DFT results

With PBEsol, we obtain for orthorhombic ZrSi<sub>3</sub>O<sub>8</sub> [C222, No. 21] a calculated band gap of 4.26 eV.
Calculations on BaCaTi2O6 [Cmcm] (on the lattice of SrCaTi2O6) with PBEsol yield a calculated smallest direct gap of 2.050 eV.
With PBEsol, we obtain for hexagonal HfSiC<sub>2</sub> [P6<sub>3</sub>mc, No. 186] (+0.5% biaxial strain in the (10-10) plane) (remark: doubtful) a mean electronic relative permittivity of 12.97 and a long-wavelength refractive index (mean over directions) of 3.602.
With PBEsol, we obtain for tetragonal Sr<sub>2</sub>PbSnO<sub>6</sub> [P4/mmm, No. 123] a volume of 14.3 Å³ per atom.